Relaxed structures from a DFT study of the P vacancy at the perfect screw dislocation in InP (F-43m)

They can include metastable forms and reference structures, such as a clean host or a free molecule. Learned potentials proposed many of the starting structures, and made any amorphous part.

The defect in the dipole's cell (In288P287, net moment 1 μB), relaxed in r2SCAN:
575
Lattice="22.1075 -20.4519 2.0873 21.4886 20.4519 -2.0897 0 0 16.707" pbc="T T T"
In 31.316 10.64 -1.026
P 14.384 9.751 -0.836
P 28.903 9.809 -0.81
In 14.388 7.19 -0.718
In 16.794 10.608 -0.656
P 26.506 6.407 -0.596
P 21.648 9.804 -0.574
In 24.059 10.673 -0.614
P 16.786 13.167 -0.644
In 26.46 14.103 -0.648
P 19.255 6.377 -0.543
In 21.663 7.246 -0.517
P 24.048 13.232 -0.548
In 19.195 14.029 -0.53
In 19.289 3.825 -0.373
P 19.17 16.584 -0.379
In 21.572 17.461 -0.341
In 17.113 0.409 -0.04
In 24.2 0.447 -0.03
In 42.345 0.415 -0.001
P 21.476 20.008 -0.047
P 28.926 -0.417 0.059
In 6.016 0.495 0.104
In 31.264 0.558 0.344
P 26.748 -3.811 0.424
In 14.699 -3.072 0.412
P 5.916 3.034 0.413
In 37.403 3.76 0.448
In 29.161 -2.931 0.523
P 12.347 -4.046 0.737
P 35.004 2.859 0.66
In 8.326 3.845 0.678
In 12.282 -6.565 0.817
P 8.328 6.412 0.781
P 31.627 -7.212 0.854
In 32.548 7.257 0.931
P 10.747 9.776 1.009
P 32.549 9.814 1.035
In 10.745 7.212 1.127
P 9.834 -7.252 1.18
In 34.018 -6.327 1.176
P 33.981 -3.733 1.219
In 13.167 10.602 1.222
P 30.112 6.52 1.268
In 27.697 10.692 1.306
P 13.239 2.893 1.38
In 30.124 3.991 1.351
P 15.616 6.349 1.408
P 18.014 9.768 1.449
P 27.696 13.256 1.403
In 15.569 14.011 1.435
P 11.16 -0.611 1.524
In 18.028 7.209 1.527
In 25.291 7.273 1.492
P 25.283 9.832 1.461
In 20.425 10.633 1.514
P 4.94 -3.79 1.635
In 36.417 -3.01 1.583
In 7.338 -2.879 1.559
In 15.635 3.788 1.585
P 22.882 6.403 1.579
P 20.409 13.191 1.558
In 22.818 14.06 1.559
P 20.506 2.968 1.749
P 27.752 3.02 1.678
In 22.908 3.847 1.744
P 22.781 16.614 1.731
P 36.263 -0.461 1.911
In 13.472 0.385 2.008
P 18.212 -0.461 2.121
P 25.349 -0.417 2.121
In 2.37 0.449 2.074
In 20.605 0.424 2.077
In 38.696 0.395 2.052
In 27.721 0.464 2.091
P 7.235 -0.358 2.169
P 20.805 -17.49 2.397
In 23.206 -16.605 2.408
P 23.099 -3.839 2.398
In 18.282 -3.011 2.389
P 15.884 -3.887 2.528
In 25.501 -2.958 2.457
P 38.659 2.931 2.49
In 4.715 3.871 2.519
P 23.179 -14.049 2.562
In 18.33 -13.257 2.603
In 25.587 -13.18 2.642
In 20.734 -9.824 2.613
P 20.723 -7.266 2.56
In 23.13 -6.393 2.568
P 15.919 -14.128 2.712
P 18.325 -10.697 2.667
P 25.586 -10.619 2.67
P 27.998 -7.185 2.72
In 15.892 -6.442 2.666
P 30.449 -3.756 2.711
In 11.039 -3.018 2.697
In 27.994 -9.745 2.812
P 9.555 3.121 2.838
In 33.787 3.812 2.831
In 13.486 -9.846 2.887
P 13.488 -7.292 2.922
In 30.417 -6.332 2.9
P 33.786 6.373 2.959
In 9.484 0.585 3.088
P 35.272 -7.293 3.244
In 31.275 0.646 3.19
In 31.331 10.686 3.16
In 8.625 -6.331 3.312
P 11.985 6.345 3.266
In 32.849 -3.026 3.417
P 31.355 3.18 3.429
In 11.991 3.774 3.392
In 28.89 7.335 3.382
P 14.377 9.767 3.36
P 28.903 9.882 3.393
P 8.663 -3.757 3.511
In 14.393 7.203 3.466
In 16.792 10.611 3.523
P 16.78 13.17 3.54
In 26.461 14.084 3.529
P 37.669 -3.883 3.646
P 19.249 6.361 3.636
P 26.497 6.447 3.591
P 21.647 9.793 3.602
In 24.059 10.661 3.564
P 24.048 13.219 3.626
P 16.865 2.928 3.727
In 26.514 3.893 3.731
In 21.659 7.234 3.662
In 19.189 14.035 3.651
In 3.697 -2.959 3.772
In 40.07 -3.014 3.81
In 19.277 3.803 3.813
P 19.155 16.591 3.813
In 21.559 17.468 3.846
P 24.121 3.007 3.859
P 39.989 -0.464 4.086
P 3.525 -0.423 4.155
P 21.809 -0.442 4.188
P 29.066 -0.328 4.195
In 5.9 0.449 4.244
In 16.919 0.392 4.153
In 35.312 0.399 4.153
In 42.383 0.418 4.151
In 24.177 0.464 4.179
P 21.45 20.015 4.156
P 14.476 -0.479 4.257
P 24.421 -17.457 4.478
In 19.577 -16.646 4.508
P 19.494 -3.87 4.486
In 21.892 -2.991 4.466
In 19.517 -6.424 4.645
P 26.743 -3.786 4.587
In 14.639 -3.025 4.592
P 33.012 -0.623 4.594
P 5.94 3.012 4.593
In 37.455 3.79 4.633
P 19.553 -14.088 4.675
P 26.798 -14.026 4.737
In 21.961 -13.212 4.657
P 21.953 -10.653 4.704
In 24.363 -9.782 4.745
P 17.114 -7.296 4.738
P 24.355 -7.221 4.676
In 29.141 -2.877 4.671
In 14.718 -13.267 4.835
In 17.121 -9.851 4.77
In 26.766 -6.348 4.773
P 35.059 2.897 4.812
In 29.207 -13.177 4.923
P 14.716 -10.715 4.929
P 29.204 -10.621 4.916
P 12.197 -3.767 4.889
In 8.323 3.957 4.899
P 31.629 -7.257 5.024
In 12.232 -6.36 4.989
P 8.313 6.489 4.971
In 31.625 -9.816 5.144
In 32.556 7.238 5.092
P 10.748 9.782 5.188
P 32.55 9.799 5.204
In 10.752 7.222 5.302
P 9.833 -7.201 5.367
In 34.079 -6.569 5.356
P 34.141 -4.047 5.39
P 30.118 6.504 5.449
In 13.167 10.594 5.444
In 30.089 3.971 5.512
In 27.685 10.691 5.519
P 13.219 2.831 5.593
P 15.607 6.325 5.588
P 18.013 9.761 5.623
P 27.678 13.248 5.6
In 15.57 13.99 5.635
In 7.361 -2.926 5.711
In 18.019 7.199 5.703
In 25.286 7.273 5.693
P 25.274 9.83 5.65
In 20.424 10.631 5.687
P 20.416 13.191 5.73
In 22.826 14.064 5.731
P 4.95 -3.811 5.806
In 36.491 -3.08 5.767
P 27.722 3.055 5.848
In 15.619 3.758 5.774
P 22.88 6.403 5.766
P 20.514 2.968 5.932
In 22.916 3.849 5.938
P 22.799 16.621 5.9
In 9.459 0.548 6.042
P 36.563 -0.533 6.138
P 18.226 -0.468 6.231
In 20.618 0.422 6.247
In 27.745 0.513 6.195
P 7.117 -0.419 6.297
P 25.392 -0.41 6.295
In 2.36 0.447 6.291
In 38.901 0.399 6.253
In 13.364 0.349 6.441
P 20.801 -17.49 6.57
In 23.201 -16.61 6.58
P 23.105 -3.831 6.583
In 18.275 -3.015 6.552
In 25.508 -2.959 6.635
P 23.179 -14.054 6.737
P 20.728 -7.258 6.743
In 23.134 -6.387 6.748
P 15.878 -3.9 6.662
P 38.684 2.926 6.674
In 4.708 3.868 6.671
In 18.341 -13.242 6.783
In 25.585 -13.183 6.82
P 25.575 -10.626 6.846
In 20.739 -9.816 6.794
In 15.893 -6.455 6.826
P 30.388 -3.822 6.833
P 33.027 -0.667 6.827
P 15.933 -14.106 6.9
P 18.331 -10.685 6.852
P 27.976 -7.216 6.888
In 13.484 -9.852 7.021
In 27.988 -9.776 6.983
P 13.479 -7.296 7.018
P 9.543 2.984 6.968
In 33.824 3.788 6.982
In 30.393 -6.386 7.058
In 11.042 -3.125 7.131
P 33.773 6.35 7.131
In 31.32 10.643 7.339
In 32.823 -3.194 7.36
P 11.968 6.342 7.441
P 35.266 -7.304 7.514
In 8.603 -6.35 7.511
In 11.941 3.776 7.545
P 14.388 9.736 7.549
P 11.156 -0.61 7.614
In 31.033 0.648 7.569
P 31.364 3.113 7.554
In 14.388 7.178 7.647
In 28.912 7.267 7.596
P 28.903 9.824 7.583
P 8.612 -3.792 7.729
In 16.798 10.596 7.704
In 24.056 10.675 7.748
P 16.793 13.152 7.726
In 26.459 14.104 7.717
P 19.253 6.379 7.814
P 26.501 6.427 7.784
In 21.66 7.249 7.843
P 21.646 9.806 7.782
P 24.047 13.234 7.809
In 19.199 14.023 7.827
P 37.654 -3.908 7.881
In 3.715 -2.944 7.939
P 16.892 2.94 7.909
In 40.051 -3.024 8.013
In 19.289 3.828 7.988
In 26.535 3.875 7.958
P 19.174 16.576 7.987
In 21.574 17.458 8.017
In 35.204 0.369 8.124
P 24.139 2.995 8.05
P 3.614 -0.405 8.335
In 17.111 0.412 8.324
P 21.481 20.004 8.325
P 14.779 -0.529 8.408
P 39.971 -0.482 8.366
P 21.841 -0.424 8.379
P 28.952 -0.435 8.371
In 42.357 0.411 8.374
In 24.257 0.453 8.402
In 6.016 0.493 8.459
In 21.891 -2.976 8.648
P 24.412 -17.455 8.657
In 19.591 -16.635 8.692
P 19.487 -3.857 8.662
In 21.965 -13.212 8.833
In 19.51 -6.415 8.824
P 26.731 -3.808 8.761
In 14.701 -3.071 8.77
P 5.915 3.033 8.768
In 37.404 3.744 8.803
P 19.559 -14.083 8.854
P 26.799 -14.027 8.915
P 21.954 -10.656 8.882
In 24.362 -9.787 8.925
P 17.1 -7.285 8.919
P 24.351 -7.23 8.853
In 26.759 -6.367 8.95
In 29.156 -2.997 8.87
In 14.703 -13.253 9.015
In 17.107 -9.846 8.95
P 34.995 2.83 8.99
In 8.325 3.846 9.032
In 29.202 -13.157 9.133
P 14.689 -10.69 9.105
P 29.205 -10.605 9.105
P 12.348 -4.045 9.093
P 8.328 6.414 9.136
P 31.616 -7.238 9.198
In 12.284 -6.563 9.174
In 31.632 -9.802 9.324
In 32.556 7.209 9.283
P 10.743 9.782 9.366
P 32.547 9.773 9.384
P 9.836 -7.25 9.539
In 34.011 -6.381 9.543
In 10.745 7.216 9.483
P 33.957 -3.798 9.59
P 30.157 6.363 9.637
In 13.158 10.619 9.593
P 13.235 2.894 9.736
In 27.694 10.692 9.691
In 30.192 3.792 9.816
P 15.614 6.347 9.773
P 18.014 9.766 9.811
P 25.278 9.836 9.825
P 27.695 13.256 9.769
In 15.566 14.016 9.793
In 36.392 -3.036 9.939
In 7.339 -2.877 9.916
P 11.155 -0.611 9.877
In 15.631 3.787 9.942
P 22.877 6.404 9.94
In 18.025 7.208 9.885
In 25.283 7.278 9.872
In 20.423 10.634 9.871
P 20.411 13.19 9.916
In 22.818 14.061 9.915
P 4.941 -3.788 9.993
P 20.508 2.967 10.107
P 27.773 3 10.05
In 22.909 3.85 10.113
P 22.785 16.614 10.088
P 36.2 -0.502 10.326
In 2.373 0.45 10.434
In 13.465 0.386 10.363
In 20.615 0.422 10.443
In 38.645 0.369 10.44
P 18.219 -0.462 10.479
P 7.237 -0.356 10.524
P 25.545 -0.396 10.508
In 27.982 0.485 10.561
In 18.286 -3.013 10.746
P 20.798 -17.493 10.758
In 23.2 -16.608 10.765
P 23.122 -3.826 10.755
In 25.53 -2.947 10.826
P 23.173 -14.054 10.917
P 20.729 -7.262 10.915
In 23.138 -6.385 10.925
P 15.886 -3.893 10.883
P 38.629 2.914 10.86
In 4.715 3.874 10.874
In 18.325 -13.262 10.96
In 25.581 -13.188 10.997
P 18.323 -10.701 11.022
P 25.575 -10.63 11.024
In 20.733 -9.823 10.969
In 15.891 -6.449 11.02
P 30.366 -3.817 11.035
P 15.913 -14.141 11.064
P 27.974 -7.208 11.07
In 11.037 -3.018 11.052
In 13.482 -9.865 11.241
In 27.982 -9.762 11.165
In 30.394 -6.37 11.243
P 9.555 3.125 11.193
In 33.731 3.743 11.236
P 13.486 -7.308 11.276
P 33.771 6.315 11.314
In 9.485 0.589 11.443
In 31.328 10.658 11.509
P 35.26 -7.272 11.629
In 32.697 -2.777 11.608
P 11.983 6.352 11.622
In 8.624 -6.333 11.671
In 11.99 3.78 11.747
In 28.932 7.243 11.741
P 14.373 9.781 11.721
P 28.915 9.811 11.742
P 31.448 2.677 11.77
In 14.389 7.215 11.825
P 8.662 -3.759 11.867
P 26.51 6.421 11.945
In 16.791 10.619 11.88
In 24.052 10.665 11.923
P 16.777 13.177 11.898
In 26.456 14.092 11.885
P 37.649 -3.884 12.01
P 19.244 6.36 11.991
In 21.651 7.236 12.019
P 21.643 9.794 11.958
P 24.046 13.222 11.983
In 19.187 14.036 12.005
In 3.698 -2.954 12.127
P 16.86 2.924 12.079
In 26.533 3.867 12.121
In 40.051 -3.021 12.166
P 24.134 2.991 12.21
In 19.27 3.803 12.164
P 19.154 16.591 12.162
In 21.557 17.469 12.197
P 39.963 -0.473 12.456
P 3.532 -0.419 12.511
P 21.857 -0.441 12.531
In 16.908 0.386 12.501
In 24.249 0.444 12.529
In 35.01 0.441 12.524
In 42.359 0.413 12.511
P 21.452 20.015 12.503
P 14.467 -0.485 12.608
In 32.03 0.016 12.627
In 5.905 0.454 12.599
P 29.34 -0.381 12.653
P 24.421 -17.456 12.833
P 19.504 -3.872 12.84
In 21.904 -2.989 12.823
In 19.553 -16.659 12.866
In 14.634 -3.031 12.943
P 5.944 3.017 12.946
P 19.543 -14.099 13.032
In 21.952 -13.219 13.011
P 24.354 -7.226 13.032
In 19.517 -6.428 13
P 26.743 -3.8 12.954
In 37.423 3.786 13.009
P 26.802 -14.023 13.091
P 21.948 -10.659 13.059
In 17.111 -9.863 13.125
In 24.358 -9.786 13.1
P 17.113 -7.305 13.092
In 26.766 -6.358 13.132
In 29.148 -2.923 13.063
In 14.702 -13.301 13.194
P 12.193 -3.778 13.241
In 29.21 -13.167 13.278
P 14.706 -10.742 13.282
P 29.21 -10.61 13.269
In 12.227 -6.373 13.342
P 35.017 2.954 13.255
In 8.327 3.966 13.253
P 8.318 6.5 13.326
P 31.624 -7.226 13.376
In 32.536 7.2 13.446
In 31.63 -9.786 13.499
P 10.747 9.806 13.543
P 34.035 -3.839 13.648
P 32.541 9.767 13.552
P 9.83 -7.224 13.717
In 34.037 -6.387 13.674
In 10.755 7.242 13.656
In 30.202 3.711 13.845
P 30.15 6.311 13.773
In 13.153 10.661 13.778
In 27.687 10.68 13.846
P 13.218 2.831 13.945
P 15.607 6.324 13.938
P 27.678 13.239 13.942
In 25.286 7.263 14.035
P 18.012 9.763 13.977
P 25.275 9.822 13.996
In 20.422 10.633 14.043
In 15.556 14.028 13.977
In 36.425 -3.026 14.095
In 7.362 -2.924 14.066
In 15.617 3.758 14.126
P 22.877 6.398 14.111
In 18.017 7.202 14.057
P 20.415 13.192 14.084
In 22.824 14.067 14.086
P 4.949 -3.805 14.162
P 27.757 2.986 14.192
P 20.509 2.964 14.276
In 22.911 3.843 14.276
P 22.798 16.623 14.251
In 9.462 0.551 14.396
P 36.411 -0.488 14.458
P 18.219 -0.475 14.569
P 25.46 -0.413 14.639
In 20.61 0.417 14.567
In 27.879 0.447 14.581
In 38.784 0.388 14.581
In 2.36 0.451 14.642
P 7.121 -0.417 14.651
In 13.361 0.348 14.793
P 20.792 -17.493 14.924
In 23.194 -16.612 14.932
P 23.114 -3.833 14.941
In 18.271 -3.021 14.9
P 15.874 -3.908 15.012
In 25.518 -2.954 15.003
P 38.672 2.92 15.034
In 4.711 3.873 15.023
P 23.178 -14.055 15.089
In 18.334 -13.245 15.14
In 20.736 -9.818 15.149
P 20.728 -7.26 15.098
In 23.136 -6.389 15.105
In 25.586 -13.181 15.173
P 18.327 -10.687 15.207
P 25.581 -10.623 15.199
P 27.99 -7.207 15.247
In 15.886 -6.463 15.177
P 30.414 -3.795 15.219
P 15.926 -14.107 15.263
In 27.994 -9.765 15.336
P 9.546 2.988 15.321
In 13.473 -9.871 15.374
P 13.473 -7.311 15.37
In 30.406 -6.348 15.422
P 32.833 -0.415 15.372
In 33.711 3.814 15.434
In 11.041 -3.127 15.483
P 33.76 6.377 15.507
In 32.819 -2.937 15.691
P 35.239 -7.222 15.824
P 11.97 6.347 15.79
In 8.602 -6.356 15.858
In 11.944 3.78 15.896
In 28.917 7.246 15.859
P 11.156 -0.611 15.967
P 31.329 2.988 16.019
P 8.611 -3.797 16.079
P 37.633 -3.87 16.201
In 3.713 -2.94 16.292
P 16.892 2.937 16.258
In 26.541 3.848 16.279
In 40.039 -3.016 16.352
P 24.129 2.994 16.382
In 35.038 0.378 16.487
P 39.953 -0.471 16.67
P 3.614 -0.401 16.685
P 21.798 -0.434 16.702
P 14.78 -0.531 16.756
P 24.414 -17.451 17.007
In 19.579 -16.643 17.045
P 19.477 -3.862 17.013
In 21.879 -2.983 16.993
P 19.557 -14.088 17.206
In 21.963 -13.215 17.185
P 21.955 -10.658 17.234
P 24.356 -7.232 17.209
In 19.505 -6.419 17.176
P 26.804 -14.021 17.267
In 17.103 -9.846 17.304
In 24.364 -9.788 17.277
P 17.096 -7.286 17.272
In 26.765 -6.363 17.305
In 14.692 -13.251 17.376
In 29.206 -13.148 17.487
P 14.686 -10.687 17.461
P 29.212 -10.593 17.459
In 31.637 -9.779 17.683
